Q: What does PBEsol + non-self-consistent spin-orbit coupling on rescaled r²SCAN geometries give for a free-standing 0.64 nm thick (11-20) film of Al3Ir [P63/mmc] (3 atomic layers, 300 K, current along [0001]) (remark: not checked against measurements)?
A: The ballistic conductance per width is 3.22 G₀/nm, the ballistic conductance per cross-sectional area is 0.390 ×10¹⁵ S/m², the ratio to the bulk's ballistic conductance per area is 1.03 and the ratio to the bulk's conductivity (at the same constant relaxation time) is 0.820.